NbS2 (space group Cm, no. 8)
functional: rVV10
volume: 20.0 Å³/atom

WSn3Se8 (space group P-3m1, no. 164)
functional: r2SCAN+rVV10
volume: 25.4 Å³/atom